DFT results

formula & symmetry & system & functional & remark & result \\
\hline
monoclinic HfO2 & P21/c & Sc on Hf's site next to Sn on Hf's site, charge 0, spin 1/2, about C1 symmetry, nucleus: O with 2 Hf at 2.14 to 2.23 Å and 1 Sc at 2.19 Å, with the most spin & DD-PBE0 on HSE06 geometries & - & Fermi contact hyperfine coupling a$_{iso}$ of ¹⁷O -42.0 MHz; uniaxial hyperfine constant b of the oxygen-17 nucleus (A∥ = a + 2b) -120 MHz; ¹⁷O nuclear quadrupole coupling e²Qq/h -14.1 MHz; ∫(ρ↑ − ρ↓) dV over the atom's Voronoi cell 0.807 electrons \\
luzonite Ga$_3$AlAs$_4$ & - & Li at the Al position, ordered alloy, chemical potentials referenced to the elemental phases & r2SCAN with HSE06 band edges & not checked against measurements & midgap formation energy 1.08 eV; equilibrium charge state for a mid-gap Fermi level -2 e \\
alpha-Al2O3 & R-3c & C on O's site next to Y on Al's site, charge -1, spin 1/2, about C1 symmetry & PBEsol on HSE06 geometries & - & total spin-up minus spin-down population of the Al atoms 0.04 electrons; total spin-up minus spin-down population of the C atoms 0.72 electrons; total spin-up minus spin-down population of the O atoms 0.17 electrons; total spin-up minus spin-down population of the Y atoms 0.07 electrons \\
CH3C(O)CHCCH2 adsorbed on Si-terminated IrSi(011) (axes b < a < c) precovered with 2.5 OH per nm² & - & simulation cell of 1.57 nm² in the surface plane & r2SCAN+rVV10//rev-vdW-DF2 & the same calculation in rev-vdW-DF2 missed its lab check on clean surfaces & surface binding energy of the adsorbate, E$_b$ (negative if bound) -3.56 eV; E$_{ads}$ − E$_{ads}$(clean surface), positive if weaker -0.25 eV \\
α-cristobalite SiO2(101) with 4.9 single silanols per nm² & - & etch step (*CH2)SiF2(CH3) + HF(g) + H2O(g) → *CH3 + H2O(g) + SiF3(CH3)(g) (HF breaking the last Si-C back bond, with H2O as the proton's relay), 1.63 nm² cell & RPBE//r2SCAN+rVV10 & not checked against measurements & coadsorption energy of the two molecules before reaction (negative = bound) -0.70 eV; overall reaction energy, separated reactants to separated products -1.48 eV; reaction energy from the separated reactants to the adsorbed products, before desorption -1.61 eV; desorption energy of the two gaseous products together 0.13 eV \\
C & Fd-3m & Be on C's site next to N on C's site, in its lowest form at each charge & r2SCAN meta-GGA & - & relaxation volume in charge state -1 with the Fermi level at the valence band maximum 3.1 Å^3; relaxation volume in charge state -1 with the Fermi level at the conduction band minimum 2.2 Å^3; linear strain dependence of the formation energy under in-plane biaxial tension on (001), defect charge -1, Fermi level pinned at the valence band edge -155 meV/%; rate of change of the formation energy with uniaxial-stress tensile strain along [110], q = -1, Fermi energy at the valence band edge, lowest value over orientations -82 meV/%; max. dE_f/dε over orientations (uniaxial stress ∥ [110], tensile ε > 0, q = -1, E$_F$ = E$_{VBM}$) -71 meV/% \\
short-circuited Ir(111)/Pca2_1-ZrO$_2$(001)/Ir(111) heterostructure & - & 8 cation layers, mismatch taken up by straining the fcc Ir, abrupt interfaces, no domain walls, P = 0 taken at cubic fluorite & PBEsol with a finer k-mesh on r2SCAN+rVV10 geometries & the same calculation in HSE06 missed its lab check; the electrode is strained by up to 6.2% & depth of the valence-band maximum below the electrode Fermi level (P toward the interface) 1.70 eV \\
SiCl$_4$* dissociation to SiCl$_3$* + Cl* over Cl-precovered (8.0 nm⁻²), Si-terminated tetragonal WSi$_2$(112) & - & simulation cell of 1.24 nm² in the surface plane & r2SCAN+rVV10//rev-vdW-DF2 & the same calculation in rev-vdW-DF2 missed its lab check on clean surfaces' barriers; the layer has a lower arrangement that the search missed; the barrier may be too high, as the path starts above the reactants' lowest state; the surface itself rearranges; the layer rearranges into a higher form than its reference, and a lower one may exist; may include a further rebuilding of the surface & E$_{TS}$ − E(gas-phase reactant) 2.86 eV \\